Calculated properties

Calculations on the elementary step CH$_3$C* → CH$_3$* + C* on the Al-terminated (110) surface of γ-phase TiAl with r²SCAN+rVV10//rev-vdW-DF2 (remark: not checked against measurements; the slab's lower magnetic state isn't used) yield a reaction energy (each species adsorbed separately) of 0.38 eV.
Calculations on the reaction SiH3(NiPr2) → SiH3* + NiPr2* (dissociative adsorption) on bare Rh(111) (0.99 nm² cell) with rev-vdW-DF2//r²SCAN+rVV10 (remark: not checked against measurements; crowded by its periodic images; its electronic state is in doubt; other bonds change too; r2SCAN+rVV10's magnetism here may be an artefact) yield a reaction energy (from the separated reactants to the product) of -3.20 eV.
With RPBE//rev-vdW-DF2, we obtain for the reaction MoH2(Cp)* → MoH2* + (Cp)* on Mo(110) (remark: this method puts whole depositions too far uphill) a reaction energy (each species adsorbed separately) of 0.55 eV.
Calculations on the reaction [C2H5O]* + Hf(MeCp)2Me(OMe) → Me* + [C2H5O]Hf(MeCp)2(OMe) (Hf(MeCp)2Me(OMe) = methoxo(methyl)bis(methylcyclopentadienyl)hafnium) at a full inhibitor layer of ethanol (bound by EtOH → C2H5O* + ½ H2; 5.7 per nm²), less one molecule per cell, on clean Ru(0001) surface (surface cell area 1.57 nm²) with rev-vdW-DF2//r²SCAN+rVV10 (remark: not checked against measurements) yield a reaction energy (from the separated reactants to the adsorbed products) of -0.38 eV.
Calculations on the reaction O-H* + MoCl5 → O-MoCl4* + HCl at a full inhibitor layer of butylphosphonic acid (bound by BuPO3H2 + OH* → PC4H10O3* + H2O; 3.4 per nm²), less one molecule per cell, on OH-terminated amorphous SiO$_2$ (4.1 OH nm⁻²) (surface cell area 1.45 nm²) with optB88-vdW//r²SCAN+rVV10 (remark: not checked against measurements; one patch of a glass that a learned potential made; the separated products may be too high; the slab has a lower form) yield a reaction energy (from the separated reactants to the separated products) of -0.77 eV.
With rev-vdW-DF2, we obtain for dissociation of adsorbed AlH$_2$(acac) into adsorbed AlH$_2$ and adsorbed acetylacetonate on the (111) surface of Ir (acac: acetylacetonate) (remark: this method puts whole depositions too far uphill; a bond is so stretched that an adsorbate may be little more than its pieces) a reaction energy (each species adsorbed separately) of 1.45 eV.
Calculations on NO* dissociation to N* and O* on the Si-terminated NbSi$_2$(10$\bar{1}$2) surface with rev-vdW-DF2 (remark: not checked against measurements; the surface itself rearranges) yield a reaction energy (each species adsorbed separately) of -3.20 eV.
Calculations on the reaction CH3CHC* → CH2CHC* + H* on Si-terminated ZrSi2(021) (axes c < a < b) with r²SCAN+rVV10//rev-vdW-DF2 (remark: not checked against measurements) yield a reaction energy (each species adsorbed separately) of -0.44 eV.
With optB88-vdW//r²SCAN+rVV10, we obtain for the reaction RuO4 → RuO4(H)* (in which the surface's Si-H bond parts, with what it took from the surface in brackets) on (0001) face of beta-Si$_3$N$_4$ carrying 6.0 silicon-hydrogen bonds and 6.0 NH groups per square nanometre (surface cell area 1.50 nm²) (remark: not checked against measurements) a reaction energy (from the separated reactants to the adsorbed products) of -2.92 eV.
With optB88-vdW//r²SCAN+rVV10, we obtain for the reaction O-H* + Hf(NMe2)4 → O-Hf(NMe2)3* + HNMe2 (Hf(NMe2)4 = tetrakis(dimethylamido)hafnium) at a full inhibitor layer of (dimethylamino)trimethylsilane (bound by SiMe3(NMe2) + H* → SiC3H9* + C2H7N; 3.9 per nm²), less one molecule per cell, on OH-terminated amorphous Ta$_2$O$_5$ (4.7 OH nm⁻²) (surface cell area 1.27 nm²) (remark: not checked against measurements; one patch of a glass that a learned potential made; the slab has a lower form) a reaction energy (from the separated reactants to the adsorbed products) of -1.10 eV and a reaction energy (from the separated reactants to the separated products) of -1.09 eV.
Calculations on the reaction Al(CH3CH(CH2)CH3)2(CH2CHCH2)* → Al(CH3CH(CH2)CH3)(CH2CHCH2)* + CH3CH(CH2)CH3* on Al/Ni-terminated NiAl(110) with RPBE//rev-vdW-DF2 (remark: this method puts whole depositions too far uphill) yield a reaction energy (each species adsorbed separately) of -0.14 eV.
Calculations on the reaction MoCl5 → MoCl4* + Cl* at a full inhibitor layer of bis(dimethylamino)dimethylsilane (bound by SiMe2(NMe2)2 → SiC4H12N* + C2H6N*; 1.3 per nm²) on clean W(110) surface (surface cell area 1.48 nm²) with r²SCAN+rVV10 (remark: not checked against measurements; the inhibitors move aside, over an unknown barrier) yield a reaction energy (from the separated reactants to the adsorbed products) of -4.24 eV.
With rev-vdW-DF2//r²SCAN+rVV10, we obtain for the reaction Si-H* + PH3 → Si-PH2* + H2 on Si$_{0.5}$Ge$_{0.5}$(100)-(2×1) slab with one H adsorbed on each atom of the surface dimers (surface cell area 1.22 nm²) (remark: not checked against measurements; one random arrangement of the alloy) a reaction energy (from the separated reactants to the adsorbed products) of -0.35 eV, a reaction energy (from the separated reactants to the separated products) of -0.31 eV and a desorption energy of the gaseous product of 0.04 eV.
Calculations on the reaction of Ti(N(CH$_3$)$_2$)2Cl$_2$* with Al(CH$_3$)$_3$* to form Ti(N(CH$_3$)$_2$)2Cl* and Al(CH$_3$)$_3$Cl* on Al-terminated Al$_3$Ti(110) with rev-vdW-DF2 (remark: this method puts whole depositions too far uphill) yield a reaction energy (each species adsorbed separately) of 0.42 eV.